Calculated properties

PBE run on YSi2TaO8 (space group I-4m2, No. 119), uniaxial strain ε = -1% along [100] finished: E(ε) − E(0) = 1.326 meV atom⁻¹, applied uniaxial stress (σ > 0 for tension) = -3.490 GPa
PBEsol run on YGa2AlN4 (space group Pm, No. 6), (001) biaxial strain, ε = +1.6% finished: E(ε) − E(0) = 4.657 meV atom⁻¹, average in-plane stress (tensile positive) = 3.947 GPa
PBE run on chalcopyrite CuGaTe2 (space group I-42d), +0.75% uniaxial strain along [001] finished: E(ε) − E(0) = 0.206 meV atom⁻¹, applied uniaxial stress (σ > 0 for tension) = 0.331 GPa
PBEsol run on SnGeSi12 (space group R3m, No. 160), (0001) biaxial strain, ε = -0.75% finished: E(ε) − E(0) = 1.487 meV atom⁻¹, average in-plane stress (tensile positive) = -1.495 GPa
PET-MAD-S 1.6+D3(BJ) (machine-learned potential) run on cubic SrSnO3 (space group Pm-3m), -1% uniaxial strain along [001] finished: E(ε) − E(0) = 1.287 meV atom⁻¹, applied uniaxial stress (σ > 0 for tension) = -3.152 GPa
PET-MAD-S 1.6 (machine-learned potential) run on WC-type molybdenum monophosphide, uniaxial strain ε = +1.6% along [11-20] finished: E(ε) − E(0) = 3.327 meV atom⁻¹, applied uniaxial stress (σ > 0 for tension) = 4.681 GPa
rigid-ion Morse (force field) run on ordered Mg0.5Zn0.5Al2O4 (space group F-43m, No. 216), +2.25% biaxial strain in (001), no Poisson relaxation finished: E(ε) − E(0) = 12.98 meV atom⁻¹, average in-plane stress (tensile positive) = 9.367 GPa
PET-MAD-S 1.6+D3(BJ) (machine-learned potential) run on BiSbSeTe2 (space group C2/m, No. 12), +3% biaxial strain in (100), no Poisson relaxation finished: E(ε) − E(0) = 12.85 meV atom⁻¹, average in-plane stress (tensile positive) = 1.939 GPa